Computed values

rhombohedral Np<sub>3</sub>Rb<sub>2</sub>CsO<sub>12</sub> (#166)
functional: r²SCAN
average QTAIM charge of Cs: 0.88 e
average QTAIM charge of Rb: 0.92 e
average QTAIM charge of Np: 2.96 e
average QTAIM charge of O: -0.97 e

triclinic C<sub>13</sub>H<sub>21</sub>BrMgO (#2)
functional: r2SCAN+rVV10
average QTAIM charge of Mg: 1.68 e
average QTAIM charge of H: 0.02 e
average QTAIM charge of C: -0.01 e
average QTAIM charge of O: -1.20 e
average QTAIM charge of Br: -0.84 e

tetragonal SnRuSc<sub>2</sub> (#123)
functional: r²SCAN
average QTAIM charge of Sc: 1.45 e
average QTAIM charge of Ru: -1.88 e
average QTAIM charge of Sn: -1.02 e

triclinic C<sub>14</sub>H<sub>18</sub>Cl<sub>2</sub>N<sub>2</sub>Pd (#2)
functional: r2SCAN+rVV10
average QTAIM charge of N: -1.26 e
average QTAIM charge of H: 0.06 e
average QTAIM charge of Pd: 0.74 e
average QTAIM charge of C: 0.13 e
average QTAIM charge of Cl: -0.58 e

monoclinic In<sub>5</sub>Ag<sub>2</sub>La<sub>4</sub> (#10)
functional: r²SCAN
average QTAIM charge of La: 1.27 e
average QTAIM charge of Ag: -0.87 e
average QTAIM charge of In: -0.67 e

tetragonal InZnAu<sub>6</sub> (#123)
functional: r²SCAN
average QTAIM charge of Au: -0.27 e
average QTAIM charge of Zn: 0.70 e
average QTAIM charge of In: 0.91 e

tetragonal Ag<sub>2</sub>EuKTe<sub>4</sub> (#99)
functional: r2SCAN+rVV10
average QTAIM charge of K: 0.79 e
average QTAIM charge of Ag: 0.09 e
average QTAIM charge of Eu: 1.42 e
average QTAIM charge of Te: -0.60 e

HgCd4Po5 (R3m)
functional: r2SCAN+rVV10
average QTAIM charge of Hg: 0.05 e
average QTAIM charge of Cd: 0.49 e
average QTAIM charge of Po: -0.40 e

monoclinic TcTaS<sub>4</sub> (#6)
functional: r2SCAN+rVV10
average QTAIM charge of Ta: 1.88 e
average QTAIM charge of Tc: 0.90 e
average QTAIM charge of S: -0.69 e

orthorhombic Pt<sub>2</sub>IrMg (#65)
functional: r²SCAN
average QTAIM charge of Mg: 1.63 e
average QTAIM charge of Ir: -0.20 e
average QTAIM charge of Pt: -0.72 e

monoclinic ordered Ba<sub>2.5</sub>Sr<sub>0.5</sub>Pt<sub>2</sub> (#12)
functional: r²SCAN
average QTAIM charge of Ba: 1.00 e
average QTAIM charge of Sr: 1.39 e
average QTAIM charge of Pt: -1.59 e

WMo5 (Cmmm)
functional: r²SCAN
average QTAIM charge of W: -0.14 e
average QTAIM charge of Mo: 0.03 e

monoclinic TaMnSe<sub>4</sub> (#10)
functional: r2SCAN+rVV10
average QTAIM charge of Mn: 1.16 e
average QTAIM charge of Ta: 1.89 e
average QTAIM charge of Se: -0.76 e

tetragonal Rh<sub>2</sub>PrSi<sub>2</sub> (#139)
functional: r²SCAN
average QTAIM charge of Pr: 1.60 e
average QTAIM charge of Rh: -0.98 e
average QTAIM charge of Si: 0.18 e

LiAg2AsO4 (I-4)
functional: r²SCAN
average QTAIM charge of Li: 0.90 e
average QTAIM charge of Ag: 0.64 e
average QTAIM charge of As: 2.79 e
average QTAIM charge of O: -1.24 e

monoclinic Bi<sub>3</sub>O<sub>4</sub>F (#5)
functional: r²SCAN
average QTAIM charge of Bi: 1.93 e
average QTAIM charge of O: -1.24 e
average QTAIM charge of F: -0.85 e

AgAu8Ge2 (C2/m)
functional: r²SCAN
average QTAIM charge of Ag: 0.30 e
average QTAIM charge of Au: -0.18 e
average QTAIM charge of Ge: 0.55 e

monoclinic Cr<sub>2</sub>Se<sub>9</sub> (#15)
functional: r2SCAN+rVV10
average QTAIM charge of Cr: 1.19 e
average QTAIM charge of Se: -0.26 e

CaSc2Pd2 (P4/mbm)
functional: r²SCAN
average QTAIM charge of Ca: 1.18 e
average QTAIM charge of Sc: 1.48 e
average QTAIM charge of Pd: -2.07 e

orthorhombic Pd<sub>5</sub>Mn<sub>3</sub> (#65)
functional: r²SCAN
average QTAIM charge of Mn: 0.87 e
average QTAIM charge of Pd: -0.52 e

RbK2TbV2O8 (P-3m1)
functional: r²SCAN
average QTAIM charge of Rb: 0.89 e
average QTAIM charge of K: 0.86 e
average QTAIM charge of Tb: 2.24 e
average QTAIM charge of V: 2.24 e
average QTAIM charge of O: -1.17 e

tetragonal CuMgCaGe<sub>2</sub> (#119)
functional: r²SCAN
average QTAIM charge of Ca: 1.41 e
average QTAIM charge of Mg: 1.56 e
average QTAIM charge of Cu: -0.32 e
average QTAIM charge of Ge: -1.32 e

tetragonal Au<sub>3</sub>PdY<sub>2</sub>Ge<sub>4</sub> (#115)
functional: r²SCAN
average QTAIM charge of Y: 1.80 e
average QTAIM charge of Pd: -0.58 e
average QTAIM charge of Au: -1.05 e
average QTAIM charge of Ge: 0.03 e

triclinic Tl<sub>2</sub>GeF<sub>7</sub> (#1)
functional: r²SCAN
average QTAIM charge of Tl: 1.18 e
average QTAIM charge of Ge: 2.78 e
average QTAIM charge of F: -0.73 e